compound, case, method, remark, ¹⁷O quadrupole coupling constant (C_Q) [MHz], η_Q
amorphous InGaZnO4, "O atom (bonded to 1 In, 1 Ga and 2 Zn; 3.03 Å from the defect) at an O vacancy (charge 0; the missing O was bonded to 1 In and 3 Zn; nearest metals Zn at 1.6 Å, In at 1.7 Å, Zn at 1.8 Å, Zn at 2.8 Å and Zn at 3.3 Å)", r2SCAN meta-GGA, such values missed their lab check; a learned potential made the glass; includes a lasting rearrangement of the glass, 2.15, 0.70